Calculated properties

r²SCAN predicts that a Ga vacancy near the interface of Al2O3 on GaN(0001) (1.6 Å into GaN from interface 2, N-polarity (000-1) face of GaN touching Al2O3, 4 bonds to N) (remark: one site in one model; a metastable level in HSE06; the defect moves or rebonds away from this site; the same calculation in HSE06 missed its lab check) has a defect transition level (+2/+1) above E_V of GaN of 1.07 eV, a defect transition level (+2/0) above E_V of GaN of 0.74 eV and a defect transition level (+1/0) above E_V of GaN of 0.41 eV.
r²SCAN predicts that an O atom (bonded to 4 Zn; 3.34 Å from the defect) at an O vacancy holding one H (charge +1; as H on metal; the missing O was bonded to 4 Zn; nearest metals Zn at 1.8 Å, Zn at 1.9 Å, Zn at 1.9 Å, Zn at 2.7 Å and Ga at 3.8 Å) in amorphous Ga-Zn oxide (Ga:Zn = 1:5) (remark: such values missed their lab check; a learned potential made the glass; the sign means little, as η is near 1) has a ¹⁷O quadrupolar coupling constant C_Q of 2.00 MHz and a quadrupolar asymmetry of 0.95.
r2SCAN-D4//ωB97X-D3(BJ) gives the gas-phase dissociative electron attachment e⁻ + Zr(OMe)4 → Zr(OMe)3⁻ + OCH3 (remark: not checked against measurements) an E_th (thermochemical, 0 K) of 4.43 eV.
transition-state theory on optB88-vdW//r2SCAN+rVV10 predicts that H2O adsorbed on a full inhibitor layer of bis(dimethylamino)dimethylsilane (bound by SiMe2(NMe2)2 + H* → SiC4H12N* + C2H7N; 0.7 per nm²) on methylated amorphous SiO2 with 2.8 Si-CH3/nm² and 1.4 OH/nm² (model of SiOCH) (surface cell area 1.45 nm²) (remark: r2SCAN+rVV10 missed its lab check on layers' densities and losses; one patch of a glass that a learned potential made; the slab may have a lower form) has an activation energy of non-dissociative desorption at 250 °C (Arrhenius) of 0.22 eV, a log10 of the rate coefficient for molecular desorption in s⁻¹ at 150 °C of 11.9, a log10 of the rate coefficient for molecular desorption in s⁻¹ at 250 °C of 12.4, a log10 of the rate coefficient for molecular desorption in s⁻¹ at 350 °C of 12.7 and a log10 of the rate coefficient for molecular desorption in s⁻¹ at 450 °C of 12.9.
r²SCAN predicts that an O atom (bonded to 1 In, 1 Ga and 1 Zn; 2.60 Å from the defect) at an O vacancy holding one H (charge +1; as H on metal; the missing O was bonded to 1 In, 1 Ga and 1 Zn; nearest metals Ga at 1.8 Å, In at 2.0 Å, Zn at 2.8 Å, In at 3.4 Å and Zn at 3.7 Å) in amorphous oxide with a metal composition of In:Ga:Zn = 5:1:6 (remark: such values missed their lab check; a learned potential made the glass) has a ¹⁷O quadrupolar coupling constant C_Q of 4.95 MHz and a quadrupolar asymmetry of 0.43.
transition-state theory on optB88-vdW//r2SCAN+rVV10 predicts that tetrakis(tert-butoxo)hafnium adsorbed on a full inhibitor layer of pyridine (bound by pyridine → C5H4N* + ½ H2; 4.7 per nm²), less one molecule per cell, on Cu (111), bare (surface cell area 1.48 nm², p = 10 Pa) (remark: not checked against measurements; with estimated vibrations) has a log10 θ_eq of the intact molecule at 250 °C, neglecting reactions of -5.8.
LAK on r2SCAN geometries predicts that an In atom (neighbours O at 2.11, 2.14, 2.16 and 2.21 Å; nearest metal In at 2.90 Å; 2.14 Å from the defect) with the most spin in its sphere at an O vacancy holding one H (charge 0; as H on metal; the missing O was bonded to 2 In and 1 Ga; nearest metals In at 2.0 Å, In at 2.1 Å, In at 3.4 Å, In at 3.5 Å and In at 3.7 Å) in amorphous In-Ga oxide (In:Ga = 3:1) (remark: not checked against measurements; a learned potential made the glass; the isotropic part lacks core polarization; this form is never the stable one in HSE06) has an isotropic hyperfine constant A_iso of ¹¹⁵In of 2520 MHz, an A_min(¹¹⁵In) (hyperfine principal value of smallest magnitude) of 2446 MHz, an intermediate-magnitude principal value of the ¹¹⁵In hyperfine tensor of 2449 MHz and a ¹¹⁵In hyperfine coupling tensor principal component (largest in magnitude) of 2667 MHz.
rev-vdW-DF2 gives Mo(OH)Cl4* → MoOCl4* + H* on Mo(110) (remark: this method missed its lab check; further bonds break past the saddle) a barrier height from the adsorbed reactant to the transition state of 0.83 eV.
ωB97M-V//ωB97X-D3(BJ) gives the gas-phase dissociation TiMe2⁺ → TiMe⁺ + CH3 (remark: not checked against measurements) a fragmentation energy at 0 K of 2.32 eV.
r²SCAN predicts that a pair made of a hydrogen interstitial and a vacancy on the oxygen sublattice in monoclinic ZrO2 (charge state -1, at the O site coordinated by 4 Zr at 2.15–2.27 Å) (remark: such values missed their lab check, which had only other elements) has an initial-state Zr 3d core-level shift ΔE_B with respect to the perfect crystal for the atom at 1.9 Å from the defect centre of -0.77 eV, an initial-state Zr 3d core-level shift ΔE_B with respect to the perfect crystal for the atom at 2.0 Å from the defect centre of -0.75 eV, an initial-state Zr 3d core-level shift ΔE_B with respect to the perfect crystal for the atom at 2.4 Å from the defect centre of -0.16 eV, an initial-state Zr 3d core-level shift ΔE_B with respect to the perfect crystal for the atom at 2.9 Å from the defect centre of -0.74 eV, an initial-state Zr 3d core-level shift ΔE_B with respect to the perfect crystal for the atom at 3.3 Å from the defect centre of -0.21 eV and an initial-state Zr 3d core-level shift ΔE_B with respect to the perfect crystal for the atom at 4.4 Å from the defect centre of -0.34 eV.
r2SCAN+rVV10 predicts that Sn on O's site in free-standing monolayer SnO (remark: the same atoms are lower as another defect; such values missed their lab check) has a donor level (1+/0) above E_v of 1.01 eV, a donor level (1+/0) below E_c of 2.41 eV, a vacuum-referenced (+1/0) charge transition level of -4.84 eV, an acceptor level (0/1−) above E_v of 2.13 eV, an acceptor level (0/1−) below E_c of 1.28 eV and a vacuum-referenced (0/-1) charge transition level of -3.72 eV.
RPBE//rev-vdW-DF2 gives CCCCC* dissociation into CCCC* and C* on the Si-terminated CoSi2(111) surface (remark: the surface itself rearranges; the barrier may be far too high, as the path may not begin at the reactant's lowest pose) a barrier height from the adsorbed reactant to the transition state of 1.66 eV.
optB88-vdW//rev-vdW-DF2 predicts that the reaction CNH2* → NH2* + C* on Al/Co-terminated CoAl(110) (remark: the same calculation in rev-vdW-DF2 missed its lab check) has a barrier height from the adsorbed reactant to the transition state of 1.44 eV.
PBE0-D3(BJ) gives gaseous [Au(iPr-fmd)]2 (iPr-fmd: N,N'-diisopropylformamidinato) a central-atom-to-ligand Au-N distance of 2.031 angstrom, a central Au atomic charge from intrinsic atomic orbitals of 0.38 e, a Q_Bader of the central Au of 0.34 e and an interatomic distance between the two central atoms of 2.741 angstrom.
HSE06 predicts that aluminum-site tin in 2H-AlN (net spin moment: 0 μB for charge +1, 1 μB for charge 0) (remark: one charge is never the lowest (negative U)) has a donor level (1+/0) above E_v of 4.70 eV and a donor level (1+/0) below E_c of 0.90 eV.
optB88-vdW//rev-vdW-DF2 predicts that SiCH3 adsorbed on the Si-terminated TiSi(210) surface (b < c < a) (remark: the same calculation in rev-vdW-DF2 missed its lab check) has a formation energy w.r.t. CH4(g) + SiH4(g) + H2(g) of 0.25 eV.
rev-vdW-DF2 with spin-orbit coupling predicts that 2L α-In2Se3 (AcBbA/BcCaB, tetrahedral sides inward) (stacking listed bottom to top, anions in uppercase) (remark: not checked against measurements; a layer's own planes slip at some shifts, so it may keep its form only by symmetry) has a calculated energy band gap of 0.4 eV.
rev-vdW-DF2 gives Ti(CH3)2Cp adsorbed on N/Ti-terminated TiN(100) a nearest-neighbour Ti_ads–N_surf distance of 2.01 angstrom, a shortest adsorbate-surface Ti-Ti bond length of 2.92 angstrom, a nearest-neighbour C_ads–Ti_surf distance of 2.43 angstrom, a nearest-neighbour H_ads–Ti_surf distance of 2.12 angstrom, a longest intra-adsorbate Ti-C bond length of 2.45 angstrom and a longest C-C bond length in the adsorbate of 1.44 angstrom.
ωB97M-V//ωB97X-D3(BJ) predicts that electron-impact ion-pair formation from gas-phase PdF4 giving PdF3⁺ and F⁻ (remark: not checked against measurements; a ground state's spin is unsure) has an E_th (thermochemical, 0 K) of 10.63 eV.
r2SCAN+rVV10 predicts that the reaction O-H* + HfCp(NMe2)3 → O-Hf(C5H5)(NMe2)2* + HNMe2 (HfCp(NMe2)3 = (cyclopentadienyl)tris(dimethylamido)hafnium) at a full inhibitor layer of (dimethylamino)trimethylsilane (bound by SiMe3(NMe2) + H* → SiC3H9* + C2H7N; 2.5 per nm²) on OH-terminated amorphous HfO2 (6.7 OH nm⁻²) (surface cell area 1.19 nm²) (remark: a surface atom is drawn up, over an unknown barrier; an unconfirmed saddle; one patch of a glass that a learned potential made) has a reacting H-N distance at the transition state of 1.46 angstrom, a reacting Hf-O distance at the transition state of 2.29 angstrom, a reacting O-H distance at the transition state of 1.10 angstrom and a reacting Hf-N distance at the transition state of 2.25 angstrom.
rev-vdW-DF2 predicts that an ordered monolayer of the alkyne C14H26 (R-C≡CH → RCC* + ½ H2, R = dodecyl) on bare (110)-oriented tungsten surface (molecules packed at 4.72 per nm², 1 to a cell) (remark: this kind of calculation missed its lab check; such changes were mostly too negative) has a change in work function after coating (Δφ) of -1.13 eV.
r2SCAN+rVV10 predicts that monoclinic (P21/c) ZrO2 with Al on 6.25% of the cation sites, Ge on 3.12% of the cation sites and compensating vacancies on 1.56% of the O sites (stress-free, one quasi-random Zr29Al2GeO63 cell) has a monoclinic angle of 98.8 ° and a volume/cation of 34.62 Å3.
HSE06 on r2SCAN geometries (VASP) gives Al on Si's site at the stacking fault (4,1) on (0001) in SiC (P63mc) (polytype 4H, Zhdanov indices listed towards the silicon face, defect charge -1, with respect to its bulk h site on whichever side of the polar fault is lower in energy) (remark: not checked against measurements; uncertain by about 0.005 eV from the potential step across the fault) a site energy ΔE in a cubic stacking environment, 0.3 Å from the centre of the planar defect towards the cation-terminated face of 0.012 eV, a site energy E_site in cubic (ABC) stacking at a distance of 2.2 Å from the central plane of the fault in the anion-face direction of 0.084 eV and a site energy ΔE in a hexagonal (h) stacking environment, 2.8 Å from the centre of the planar defect towards the cation-terminated face of -0.069 eV.
RPBE//rev-vdW-DF2 predicts that the reaction Mo3Si(s) + MoO2Cl2(g) → MoCl2(s) + SiO2(s) + 3 Mo(s) (remark: this method missed its lab check, putting depositions too far uphill) has an electronic energy change of the reaction, ΔE of -2.01 eV, a reaction free energy ΔG(T = 200 °C, p_i = 1 bar for each gas) of -0.79 eV, a reaction free energy ΔG(T = 300 °C, p_i = 1 bar for each gas) of -0.56 eV and a reaction free energy ΔG(T = 400 °C, p_i = 1 bar for each gas) of -0.33 eV.